Q: What does AM05 give for a neutral Se-on-Te antisite in Rb3NbSeTe3 [R3m] (32-atom cell)?
A: The calculated largest gap near EF is 1.274 eV and the calculated ε(lowest unoccupied) − ε(highest occupied) is 1.274 eV.

Q: What does HSE06 give for a (100)-oriented K₂PdTe₂ surface [Immm] (8.0 Å film)?
A: The calculated energy gap is 0.00 eV.

Q: What does r²SCAN give for GaSiTe₄ [I-4]?
A: The a-axis length is 6.040 Å and the cell parameter along the c axis is 10.72 Å.

Task: estimate the SOGGA result for a (100)-oriented MnFe₂Ni₃ surface [C2/m] (11.1 Å film).
Answer: net magnetic moment μ 1.82 Bohr magnetons per atom